Calculated properties

| Crystal | Symmetry | Case | Theory | Remark | Result |
|---|---|---|---|---|---|
| MnFe₂Ni₉ intermetallic | Cmmm, orthorhombic | - | r2SCAN meta-GGA | - | density of states N(E) averaged over approximately E_F ± 0.4 eV 0.522 states/eV per atom; spin polarisation in the vicinity of the Fermi level -41.90 %; largest local magnetic moment (spin contribution) 3.610 Bohr magnetons |
| Pb2Si4CGe5 | P3m1 | - | r2SCAN meta-GGA | - | density of states N(E) averaged over approximately E_F ± 0.4 eV 0.305 states/eV per atom |
| niobium tungsten tin sulfide NbWSn₂S₈ | Cm, monoclinic | uniaxial [100] strain of +3% | PBE+D3(BJ) | - | density of states N(E) averaged over approximately E_F ± 0.4 eV 0.362 states/eV per atom; energy relative to the unstrained structure 1.045 meV per atom; uniaxial stress (+ tensile, − compressive) 0.685 GPa |
| SbAlPAs | P3m1, trigonal | - | r2SCAN meta-GGA | - | density of states N(E) averaged over approximately E_F ± 0.4 eV 0.306 states/eV per atom |
| tantalum carbide Ta₆C₅ | C2/m, monoclinic | - | DFT-LDA | - | density of states N(E) averaged over approximately E_F ± 0.4 eV 0.326 states/eV per atom |
| VNbAs₂Cl₂ | P2/m, monoclinic | - | r2SCAN meta-GGA | doubtful: the average over energy may be far from the value at the Fermi level itself, and can even change the other way | density of states N(E) averaged over approximately E_F ± 0.4 eV 0.336 states/eV per atom |
| ordered WReSe₀.₅Te₃.₅ | Pm, monoclinic | - | rev-vdW-DF2 | - | density of states N(E) averaged over approximately E_F ± 0.4 eV 0.407 states/eV per atom |
| CoCuAl₂ intermetallic | P3m1, trigonal | - | GGA-PBE | - | density of states N(E) averaged over approximately E_F ± 0.4 eV 0.585 states/eV per atom; spin polarisation in the vicinity of the Fermi level -30.47 %; largest local magnetic moment (spin contribution) 1.737 Bohr magnetons |
| Al₈BC₅ | R-3m, rhombohedral | - | GGA-PBEsol | doubtful | density of states N(E) averaged over approximately E_F ± 0.4 eV 0.168 states/eV per atom |
| ordered Ti₀.₈Zr₀.₂Se₂ | P-3m1, trigonal | - | GGA-PBE | - | density of states N(E) averaged over approximately E_F ± 0.4 eV 0.309 states/eV per atom |
| Ru3CoNi8 | Pmmm | - | GGA-PBEsol | - | density of states N(E) averaged over approximately E_F ± 0.4 eV 1.755 states/eV per atom; spin polarisation in the vicinity of the Fermi level -3.55 %; largest local magnetic moment (spin contribution) 1.126 Bohr magnetons |
| ruthenium iridium nickel silicide Ru₂IrNiSi₈ | R3m, rhombohedral | at a pressure of 5 GPa | vdW-DF-cx | - | density of states N(E) averaged over approximately E_F ± 0.4 eV 0.376 states/eV per atom |
| NbW₃S₇Se | Cm, monoclinic | uniaxial [100] strain of -2% | GFN1-xTB (tight binding) | - | density of states N(E) averaged over approximately E_F ± 0.4 eV 0.323 states/eV per atom; energy relative to the unstrained structure 1.607 meV per atom; uniaxial stress (+ tensile, − compressive) -1.480 GPa |
| Ta5TiC6 | C2/m | -1.2% biaxial strain in the (001) plane | GGA-PBEsol | - | density of states N(E) averaged over approximately E_F ± 0.4 eV 0.306 states/eV per atom; energy relative to the unstrained structure 6.736 meV per atom; mean biaxial stress (tension positive) -8.372 GPa |
| molybdenum tin oxide MoSnO₄ | Cmmm, orthorhombic | - | GGA-PBE | - | density of states N(E) averaged over approximately E_F ± 0.4 eV 0.406 states/eV per atom; largest local magnetic moment (spin contribution) 1.469 Bohr magnetons |
| Hf6ZrTaN8 | Fmm2 | +3% biaxial strain in the (100) plane, other dimensions held | GGA-PBEsol | - | density of states N(E) averaged over approximately E_F ± 0.4 eV 0.298 states/eV per atom; mean biaxial stress (tension positive) 18.51 GPa |